Computed values

[DD-r2SCANH with spin-orbit coupling] CuNaS2 [Pnnm, #58]: lowest direct band-to-band transition energy minus band gap in DD-r2SCANH = 0.47 eV
[DD-r2SCANH with spin-orbit coupling] ZrS3 (zirconium trisulphide) [P21/m, #11]: lowest direct band-to-band transition energy minus band gap in DD-r2SCANH = 0.09 eV
[DD-r2SCANH with spin-orbit coupling] CaSrSi [Pnma, #62]: lowest direct band-to-band transition energy minus band gap in DD-r2SCANH = 0.02 eV
[DD-r2SCANH with spin-orbit coupling] Ga2MoO6 [P42/mnm]: lowest direct band-to-band transition energy minus band gap in DD-r2SCANH = 0.00 eV
[DD-r2SCANH with spin-orbit coupling] Ba2GeS4 [P21/m, #11]: lowest direct band-to-band transition energy minus band gap in DD-r2SCANH = 0.00 eV
[DD-r2SCANH with spin-orbit coupling] SeOF2 [Pca21]: lowest direct band-to-band transition energy minus band gap in DD-r2SCANH = 0.00 eV
[DD-r2SCANH with spin-orbit coupling] Mg2GeO4 (magnesium orthogermanate) [Pnma, #62]: lowest direct band-to-band transition energy minus band gap in DD-r2SCANH = 0.00 eV
[DD-r2SCANH with spin-orbit coupling] GaSc3O6 [Ia-3, #206]: lowest direct band-to-band transition energy minus band gap in DD-r2SCANH = 0.00 eV
[DD-r2SCANH] CaAl2O4 (calcium monoaluminate) [P21, #4]: lowest direct band-to-band transition energy minus band gap in DD-r2SCANH = 0.11 eV
[DD-r2SCANH] K2Ti4O9 [C2/m]: lowest direct band-to-band transition energy minus band gap in DD-r2SCANH = 0.08 eV
[DD-r2SCANH with spin-orbit coupling] KLuZnTe3 [Cmcm]: lowest direct band-to-band transition energy minus band gap in DD-r2SCANH = 0.00 eV
[DD-r2SCANH with spin-orbit coupling] In5La3O12 [Ia-3d, #230]: lowest direct band-to-band transition energy minus band gap in DD-r2SCANH = 0.00 eV
[DD-r2SCANH with spin-orbit coupling] ZrAlLiO4 [Imma, #74]: lowest direct band-to-band transition energy minus band gap in DD-r2SCANH = 0.00 eV
[DD-r2SCANH with spin-orbit coupling] TiZr2O6 [P42/mnm, #136]: lowest direct band-to-band transition energy minus band gap in DD-r2SCANH = 0.07 eV
[DD-r2SCANH with spin-orbit coupling] GaZnAgS3 [Cm, #8]: lowest direct band-to-band transition energy minus band gap in DD-r2SCANH = 0.05 eV
[DD-r2SCANH with spin-orbit coupling] ordered Hg0.75Zn0.25S [P-43m, #215]: lowest direct band-to-band transition energy minus band gap in DD-r2SCANH = 0.00 eV
[DD-r2SCANH with spin-orbit coupling] ZnGeTeO6 [P42nm, #102]: lowest direct band-to-band transition energy minus band gap in DD-r2SCANH = 0.00 eV
[DD-r2SCANH with spin-orbit coupling] Ge4Se9 [Pca21]: lowest direct band-to-band transition energy minus band gap in DD-r2SCANH = 0.00 eV
[DD-r2SCANH] InNdBaO4 [P21/c, #14] (remark: 4f levels left out): lowest direct band-to-band transition energy minus band gap in DD-r2SCANH = 0.07 eV
[DD-r2SCANH with spin-orbit coupling] ordered Mg0.6Hg0.4Se [I-4m2, #119]: lowest direct band-to-band transition energy minus band gap in DD-r2SCANH = 0.00 eV
[DD-r2SCANH] MgB4 (magnesium tetraboride) [Pnma, #62]: lowest direct band-to-band transition energy minus band gap in DD-r2SCANH = 0.44 eV
[DD-r2SCANH with spin-orbit coupling] Ca2GeO4 (dicalcium germanate) [Pbam, #55]: lowest direct band-to-band transition energy minus band gap in DD-r2SCANH = 0.10 eV
[DD-r2SCANH with spin-orbit coupling] YP5 (yttrium pentaphosphide) [P21/m, #11]: lowest direct band-to-band transition energy minus band gap in DD-r2SCANH = 0.66 eV
[DD-r2SCANH with spin-orbit coupling] defect chalcopyrite CdGa2Te4 [I-4]: lowest direct band-to-band transition energy minus band gap in DD-r2SCANH = 0.34 eV
[DD-r2SCANH with spin-orbit coupling] BaGe4O9 [P321]: lowest direct band-to-band transition energy minus band gap in DD-r2SCANH = 0.00 eV
[DD-r2SCANH with spin-orbit coupling] Li2SnSe3 [Cc]: lowest direct band-to-band transition energy minus band gap in DD-r2SCANH = 0.00 eV
[DD-r2SCANH with spin-orbit coupling] ordered Mg0.75Zn0.25Se [P-43m, #215]: lowest direct band-to-band transition energy minus band gap in DD-r2SCANH = 0.00 eV
[DD-r2SCANH with spin-orbit coupling] TlAsO2 [Cc]: lowest direct band-to-band transition energy minus band gap in DD-r2SCANH = 0.26 eV
[DD-r2SCANH with spin-orbit coupling] RbCuO2 [Cmcm]: lowest direct band-to-band transition energy minus band gap in DD-r2SCANH = 0.39 eV
[DD-r2SCANH with spin-orbit coupling] defect chalcopyrite mercury gallium sulfide: lowest direct band-to-band transition energy minus band gap in DD-r2SCANH = 0.00 eV
[DD-r2SCANH with spin-orbit coupling] PaCsO3 [Pm-3m, #221]: lowest direct band-to-band transition energy minus band gap in DD-r2SCANH = 0.40 eV
[DD-r2SCANH with spin-orbit coupling] ordered Mg0.75Zn0.25Te [P-43m, #215]: lowest direct band-to-band transition energy minus band gap in DD-r2SCANH = 0.00 eV